First-principles data

crystal & symmetry & case & functional & result \\
\hline
orthorhombic Ag$_3$PS$_4$ (silver thiophosphate) & Pmn2$_1$ & gold-on-silver substitution & the study of a defect (r²SCAN, against HSE06's band edges) & defect formation enthalpy at mid-gap E$_F$ under the growth conditions most favourable to the defect 0.13 eV \\
orthorhombic InSiAs & Imm2 & copper in an interstitial position & the study of a defect (r²SCAN+rVV10, against HSE06's band edges) & defect formation enthalpy at mid-gap E$_F$ under the growth conditions most favourable to the defect 1.54 eV; ΔE$_f$ of the interstitial (E$_F$ at mid-gap, μ of the pure element) 1.43 eV \\
BiSb7Te12 & C2/m & V on Sb's site & the study of a defect (r²SCAN+rVV10, against HSE06's band edges) & defect formation enthalpy at mid-gap E$_F$ under the growth conditions most favourable to the defect 0.20 eV \\
LuBi3O6 & R-3 & Zn on Bi's site & the study of a defect (r²SCAN, against HSE06's band edges) & defect formation enthalpy at mid-gap E$_F$ under the growth conditions most favourable to the defect 0.48 eV \\